DFT results

1. Cs2Al2N2S (C2/m): DFT (LDA) CBM effective mass 0.48 mₑ
2. Au2Ga2SSe3 (C2): optPBE-vdW (remark: doubtful: this method may have relaxed the cell to another structure than the given one) CBM effective mass 0.34 mₑ
3. Li2Pd3O4 (Immm, #71): r²SCAN+rVV10 (remark: doubtful) CBM effective mass 1.86 mₑ
4. Rb2LiTeH (P4/mmm, #123): DFT (LDA) CBM effective mass 0.48 mₑ